Computed values

r²SCAN+rVV10 run on AgGa3As2Te2 (space group P-4m2), neutral Ga vacancy finished: change of the net moment by a vacancy = 0.00 μB
r²SCAN+rVV10 run on β-NaFeO2-type lithium indium disulfide, neutral S vacancy defect (Vac_S) finished: change of the net moment by a vacancy = 0.00 μB
DFT (r2SCAN) run on MgTaRu2 (space group Fm-3m), neutral Ru vacancy finished: change of the net moment by a vacancy = 0.00 μB
DFT (r2SCAN) run on Fe3GaAl2 (space group Pmmm), neutral Fe vacancy defect (Vac_Fe) finished: change of the net moment by a vacancy = 2.32 μB
DFT (r2SCAN) run on Al17O21N3 (space group P1), neutral Al vacancy defect (Vac_Al) finished: change of the net moment by a vacancy = 1 μB
r²SCAN+rVV10 run on Au2TeS (space group Cm), neutral S vacancy finished: change of the net moment by a vacancy = 0.00 μB
r²SCAN+rVV10 run on Cd4TeS3 (space group R3m), neutral S vacancy defect (Vac_S) finished: change of the net moment by a vacancy = 0.00 μB
DFT (r2SCAN) run on K2Ag2GeSe4 (space group Fddd), neutral Ag vacancy defect (Vac_Ag) finished: change of the net moment by a vacancy = 0.86 μB
DFT (r2SCAN) run on BiGaO3 (space group R3c), neutral Bi vacancy defect (Vac_Bi) finished: change of the net moment by a vacancy = 2.33 μB
DFT (r2SCAN) run on Hf6Co7Al16 (space group Fm-3m), neutral Co vacancy defect (Vac_Co) finished: change of the net moment by a vacancy = -0.05 μB
DFT (r2SCAN) run on dreyerite (bismuth vanadium tetraoxide), neutral O vacancy defect (Va_O) finished: change of the net moment by a vacancy = 0.00 μB
r²SCAN+rVV10 run on Ag2CdSiTe2Se2 (space group Fmm2), neutral Se vacancy defect (Vac_Se) finished: change of the net moment by a vacancy = 0.00 μB
r²SCAN+rVV10 run on Ag2ZnSnTeS3 (space group Cm), neutral Zn vacancy defect (Vac_Zn) finished: change of the net moment by a vacancy = 0.00 μB
DFT (r2SCAN) run on ScHf2N3 (space group P63mc), neutral N vacancy defect (Vac_N) finished: change of the net moment by a vacancy = 0.00 μB
DFT (r2SCAN) run on Ti3NbN4 (space group Pm-3m), neutral N vacancy defect (Vac_N) finished: change of the net moment by a vacancy = 0.00 μB
DFT (r2SCAN) run on Zr3InN (space group Cmcm), neutral N vacancy finished: change of the net moment by a vacancy = 0.00 μB
r²SCAN+rVV10 run on Pb2TeO5 (space group C2/c), neutral O vacancy defect (Vac_O) finished: change of the net moment by a vacancy = 0.00 μB
DFT (r2SCAN) run on BaCu4S4 (space group I4/m), neutral Cu vacancy defect (Vac_Cu) finished: change of the net moment by a vacancy = 0.00 μB
r²SCAN+U run on ZnCo3Fe8O16 (space group P-4m2), neutral O vacancy defect (Vac_O) finished: change of the net moment by a vacancy = -2 μB
DFT (r2SCAN) run on Ni2TaAl (space group Fm-3m), neutral Ni vacancy finished: change of the net moment by a vacancy = 0.00 μB
DFT (r2SCAN) run on CuMg2IrO6 (space group P21/c), neutral O vacancy defect (Vac_O) finished: change of the net moment by a vacancy = 0.67 μB
DFT (r2SCAN) run on V4GaAlN2 (space group P-6m2), neutral Ga vacancy defect (Va_Ga) finished: change of the net moment by a vacancy = 0.08 μB
DFT (r2SCAN) run on ScTa3N6 (space group P21/m), neutral N vacancy finished: change of the net moment by a vacancy = 0.00 μB
DFT (r2SCAN) run on LaMg3Rh (space group P21/m), neutral Mg vacancy defect (Vac_Mg) finished: change of the net moment by a vacancy = 0.00 μB